Calculated properties

When K2Cd2SSe2 (space group C2/m, #12) is calculated with mBEEF, the average volume per atom is 30.6 Å³/atom.